| compound | system | theory | remark | result |
|---|---|---|---|---|
| MoOCl2(ad) → MoOCl(ad) + Cl(ad) on β-Mo2N(001) (Mo/N-terminated) | - | harmonic transition-state theory on optB88-vdW//rev-vdW-DF2 | the same calculation in rev-vdW-DF2 missed its lab check on barriers | log10 of the forward rate constant in s⁻¹ at 200 °C 12.4; log10 of the forward rate constant in s⁻¹ at 300 °C 12.5; log10 of the forward rate constant in s⁻¹ at 400 °C 12.5; lg(k_rev/s⁻¹) at 300 °C, site-normalised, unit coverages 7.9 |
| SiH3 on the Si-terminated tetragonal MoSi2(112) surface at an initial O coverage of 12.1 atoms/nm² | lateral cell area: 1.24 nm² | r2SCAN+rVV10//rev-vdW-DF2 | the same calculation in rev-vdW-DF2 missed its lab check on clean surfaces; the surface itself rearranges; the layer has a lower arrangement that the search missed; may include a further rebuilding of the surface | formation energy (reference species: SiH4(g), H2(g)) -0.38 eV; change in E_ads with respect to the pristine surface (positive = less strongly bound) 0.48 eV |
| the gas-phase dissociation HfCp(NH2)2⁺ → Hf(NH2)2 + Cp⁺ | - | ωB97M-V//ωB97X-D3(BJ) | not checked against measurements; the spin-orbit correction may lower a closed shell slightly too much | 0 K dissociation energy 7.08 eV |
| gas-phase reaction TeH(OH) → Te + H2O | - | transition-state theory on ωB97M(2)//PBE0-D3(BJ) | not checked against measurements; the products need a change of spin | log10 of the first-order rate coefficient at the high-pressure limit, in s⁻¹, at 200 °C -5.9; log10 of the first-order rate coefficient at the high-pressure limit, in s⁻¹, at 300 °C -2.6; log10 of the first-order rate coefficient at the high-pressure limit, in s⁻¹, at 400 °C -0.3 |